Calculated properties

| crystal | symmetry | case | method | remark | work function [eV] |
|---|---|---|---|---|---|
| Sr2FeTaO6 | P21/c | (010) surface, 8.4 Å film | GGA-PBEsol | not the ground state | 4.62 |
| Cu2Ge | No. 129 | (001) facet, 11.9 Å film | r²SCAN | - | 4.67 |